HSE06 hybrid DFT gives C₁₈H₁₄FNO₃S [P1̄, no. 2] a calculated smallest valence-to-conduction band separation at the same k-point of 4.28 eV and a calculated band gap with SOC of 4.21 eV.